ScSCl (space group R3m)
functional: TASK
calculated bandgap: 3.6 eV

Hf2PtS4Te2 (space group #156)
functional: rev-vdW-DF2
formation enthalpy: -1.1 eV per atom